First-principles data

monoclinic HfO2, O-site vacancy next to a Sr-for-Hf substitution, charge -1, spin 1/2, on the O site with 3 Hf at a mean 2.08 Å, about C1 symmetry, nucleus: Hf with 6 O at 2.05 to 2.18 Å, with the most spin
functional: HSE06 hybrid DFT
site spin magnetisation (Voronoi-cell integration): 0.282 electrons
atomic s spin population ρs (PAW sphere): 0.006 electrons
Np↑ − Np↓ in the atom's PAW sphere: 0.009 electrons
Nd↑ − Nd↓ in the atom's PAW sphere: 0.109 electrons

fluorinated α-Al2O3(0001), with 10.2 F per nm², reaction Al* + 3 F* + 2 CF3COOH(g) → Al vacancy + AlF(CF3COO)2(g) + 2 HF(g) at a top Al atom (originally bonded to 3 F and 3 O), in a rebuilt form of the surface, 1.37 nm² cell
functional: rev-vdW-DF2//r2SCAN+rVV10
remark: r2SCAN+rVV10 missed its lab check on which materials etch; the surface has many rebuilt forms, and lower ones may exist
net reaction energy per atom removed: 4.13 eV

V_O in amorphous Ga-Sn-Zn-O (Ga:Sn:Zn = 1:2:4 at. ratio), mean over sites, Fermi level at the conduction band minimum, against ½O2
functional: r2SCAN meta-GGA
remark: a learned potential made the glass; not checked against measurements; some of its traps are shallow in r2SCAN, and may ionise in a larger cell
ΔEf (charge 0): 3.57 eV

Ga2O3 in the amorphous phase, O atom (bonded to 3 Ga at 1.82 to 2.00 Å), defect-free, quenched sample 6
functional: LAK on r2SCAN geometries
remark: such values missed their lab check; a learned potential made the glass
NQCC C_Q for ¹⁷O: 5.35 MHz

wurtzite AlN [P63mc], vacancy of Al next to interstitial H, charge -1, C1 but nearly Cs symmetry, atom: the defect's H, with 1 N as neighbours
functional: r2SCAN meta-GGA
ωE (stiffest axis, all other atoms clamped): 3167 cm-1
second-highest vibrational wavenumber from the single-atom partial Hessian (all other atoms frozen): 984 cm-1
Einstein wavenumber along the softest principal axis (all other atoms fixed): 900 cm-1

Si(100)-(2×1), with one Cl on each dimer atom, etch step (*Si)SiCl3 + Br(g) → *Si• + SiBrCl3(g) (Br• breaking the last Si-Si back bond; once the site has reacted with 2 Cl2), 1.18 nm² cell
functional: HSE06-D3(BJ)//r2SCAN+rVV10
remark: this method missed its lab check on barriers; a lower path may exist; includes the strain of a crowded layer; semilocal DFT tends to lower or remove radicals' barriers; without the halogen atom's spin-orbit coupling
apparent activation barrier relative to the separated reactants: 0.49 eV

amorphous In-Zn mixed oxide with a molar In-to-Zn ratio of 2:1, Zn atom (bonded to 4 O; to 5 O without the defect; 3.70 Å from the defect) at an O vacancy holding two H (charge +2; as one H on metal and a hydroxyl; the missing O was bonded to 4 In; nearest metals In at 2.1 Å, In at 2.3 Å, In at 2.3 Å, In at 2.7 Å and Zn at 3.7 Å)
functional: r2SCAN meta-GGA
remark: such values missed their lab check; a learned potential made the glass
⁶⁷Zn quadrupolar coupling constant C_Q: 33.3 MHz
ηQ: 0.42

Pd2Si [P-62m], dissolved Cd, rich limits set by the pure elements or spontaneous vacancies, ignoring other compounds
functional: r2SCAN meta-GGA
remark: not checked against measurements; this route is in doubt
Q_int (equilibrium, Pd-rich, from the most stable site): 5.55 eV
Q_int (equilibrium, Si-rich, from the most stable site): 4.41 eV

amorphous Ga-Zn oxide (Ga:Zn = 5:1), Ga atom (bonded to 5 O; 3.82 Å from the defect) at interstitial H (charge -1; as a hydroxyl; nearest metals Zn at 2.5 Å, Ga at 2.5 Å, Ga at 2.5 Å, Ga at 2.6 Å and Ga at 2.8 Å)
functional: LAK on r2SCAN geometries
remark: such values missed their lab check; a learned potential made the glass; metals trap two of the electrons; includes a lasting rearrangement of the glass
⁷¹Ga NMR quadrupolar coupling parameter C_Q: 11.5 MHz

clean Ir(111) surface, band of the skeletal bend at CH bonded to two C and Ru (the higher in wavenumber of 2 such; one mode per cell) at the reacting site after the step Ru(EtCp)2 → C14H17Ru* + H* (Ru(EtCp)2 dissociates at a C-H bond of an ethyl's CH3), 1.0 nm² cell
functional: r2SCAN+rVV10
remark: not checked against measurements; the product may have lower forms
infrared band strength per cell for out-of-plane polarisation: 0.1 km/mol

amorphous In-Ga oxide (In:Ga = 1:2), O atom (neighbours Ga at 2.02 Å (which has 4 O), In at 2.10 Å (5 O), Ga at 2.20 Å (5 O), In at 2.23 Å (5 O); 2.4 Å from the defect) at an O vacancy (charge 0; the missing O was bonded to 3 In and 1 Ga; nearest metals Ga at 1.8 Å, In at 2.0 Å, In at 2.0 Å, In at 2.8 Å and In at 3.6 Å)
functional: r2SCAN with half a core hole
remark: such values missed their lab check; a learned potential made the glass
O K-edge absorption onset shift relative to the same atom without the defect: -0.52 eV
O K-edge XAS spectral centroid relative to that of the same atom in the absence of the defect: -0.49 eV

the Σ59 (553)[1-10] symmetric tilt grain boundary in rock-salt TiN
functional: LAK + Landauer transport
remark: the same calculation in r2SCAN missed its lab check on pure metals' clean boundaries
ASR (area-specific resistance): 1.14 fΩ m²
electron reflection coefficient R (mean): 59.9 %
G/A (Landauer): 0.5252 ×10¹⁵ S/m²